r2SCAN+rVV10 gives the (114) Bi$_3$In$_5$ surface (#140) a work function of 4.23 eV.
r2SCAN+rVV10 predicts that the (101) ScBiS$_2$ surface (#11) has a work function of 4.72 eV.
r2SCAN+rVV10 predicts that the (10-1) surface of Y6Bi5Te (C2/m) has a work function of 3.61 eV.
r2SCAN gives the (107) AgHf$_2$ surface (#139) a work function of 3.87 eV.
PBEsol predicts that the (221) B2 GaNi surface (without spin polarization) has a work function of 4.70 eV.
r2SCAN gives the (11$\bar{2}$0) Co$_3$MnGe$_2$ surface (#164) a work function of 4.50 eV.
r2SCAN gives the (01$\bar{1}$5) Os$_4$Co$_3$ surface (#166) a work function of 4.67 eV.
r2SCAN gives the (110) surface of Sc2HfSe4 (Cmmm) a work function of 2.20 eV.
r2SCAN gives the (110) Pt$_8$U surface (#139) a work function of 5.31 eV.
r2SCAN predicts that the (001) SnPd$_4$Sb surface (#62) has a work function of 4.62 eV.
r2SCAN gives the (01$\bar{1}$8) Nb$_3$HfC$_4$ surface (#166) a work function of 3.51 eV.
r2SCAN gives the (211) AlPt$_2$Mg surface (#225) a work function of 4.13 eV.
r2SCAN+rVV10 predicts that the (120) surface of Zr2Ga3 (Fdd2) has a work function of 4.40 eV.
r2SCAN gives the (211) L12 Fe$_3$Ge surface a work function of 4.46 eV.
r2SCAN predicts that the (121) MoVZr surface (#74) has a work function of 3.79 eV.
r2SCAN predicts that the (111) Au$_3$Ca$_2$As surface (#69) has a work function of 3.94 eV.